DFT results

* tin silicide (SnSi₃) (space group Pmmn), -1.5% biaxial strain in the (010) plane: HSE06 longest Sn–neighbour distance in the first coordination sphere 2.591 Å, perpendicular strain ε⊥ along the (010) normal 0.836 %
* alpha-SnS, +1% biaxial strain in the (100) plane: r2SCAN longest Sn–neighbour distance in the first coordination sphere 2.649 Å, perpendicular strain ε⊥ along the (100) normal -0.717 %
* Sb₂SnSe₅ (space group P1), -1.6% biaxial strain in the (001) plane: r2SCAN+D3(BJ) longest Sn–neighbour distance in the first coordination sphere 2.564 Å, perpendicular strain ε⊥ along the (001) normal 1.198 %
* intermetallic AlSn₃Cu₂ (space group Fmm2), -3.6% uniaxial strain along [010]: r2SCAN longest Sn–neighbour distance in the first coordination sphere 3.528 Å, avg. transverse strain εT 1.371 %
* tin germanide (Sn₃Ge₂) (space group Imm2), at 2 GPa: r2SCAN longest Sn–neighbour distance in the first coordination sphere 2.767 Å, (V − V0)/V0 -3.548 %
* GePb₂Si₂C₄Sn (space group P1), +1% uniaxial strain along [001]: HSE06 longest Sn–neighbour distance in the first coordination sphere 2.263 Å, avg. transverse strain εT -0.201 %
* tungsten tin oxide (WSnO₄) (space group Pnna), +1.5% biaxial strain in the (001) plane: HSE06 longest Sn–neighbour distance in the first coordination sphere 2.398 Å, perpendicular strain ε⊥ along the (001) normal -1.063 %
* Cd₂Sn₂AsSb₃ (space group C2), +3% uniaxial strain along [100]: r2SCAN longest Sn–neighbour distance in the first coordination sphere 2.844 Å, avg. transverse strain εT -0.956 %
* Sn₂GeSi (space group Pmm2), -1.5% uniaxial strain along [010]: r2SCAN longest Sn–neighbour distance in the first coordination sphere 2.772 Å, avg. transverse strain εT 0.333 %
* ottemannite Sn₂S₃: r2SCAN+rVV10 longest Sn–neighbour distance in the first coordination sphere 3.407 Å
* SnGeSi (space group C2/m), -2.4% biaxial strain in the (100) plane: r2SCAN longest Sn–neighbour distance in the first coordination sphere 2.801 Å, perpendicular strain ε⊥ along the (100) normal 1.321 %
* titanium zirconium tin sulfide (TiZrSnS₆) (space group Cm), -1.6% biaxial strain in the (001) plane: r2SCAN+D3(BJ) longest Sn–neighbour distance in the first coordination sphere 2.658 Å, perpendicular strain ε⊥ along the (001) normal 1.129 %
* intermetallic CoAu₂CuSn₂ (space group Immm), +1.5% uniaxial strain along [100]: PBEsol (remark: not the ground state) longest Sn–neighbour distance in the first coordination sphere 2.866 Å, avg. transverse strain εT -0.514 %
* epsilon-Cu₃Sn (space group Pmmn): r2SCAN longest Sn–neighbour distance in the first coordination sphere 2.760 Å
* SiSn (space group Cm), at 1.5 GPa: r2SCAN longest Sn–neighbour distance in the first coordination sphere 2.801 Å, (V − V0)/V0 -2.242 %
* sodium lithium tin oxide (Na₂Li₂SnO₄) (space group C2/m), -1.5% uniaxial strain along [100]: r2SCAN longest Sn–neighbour distance in the first coordination sphere 2.136 Å, avg. transverse strain εT 0.219 %